1. ZnCu2SiTeSe3 (space group #8): perturbation theory (r²SCAN) electronic contribution to the dielectric constant as entered in AMSET 9.1
2. InAu4Sb3 (space group #65): r²SCAN+rVV10 lowest Drude plasma frequency in any crystal direction 7.21 eV, ω_p (maximum over directions) 8.08 eV, plasma energy along the a direction 7.21 eV, ω_p (E ∥ b) 7.43 eV, plasma frequency along the c axis 8.08 eV, root-mean-square band velocity at E_F 10.81 10⁵ m/s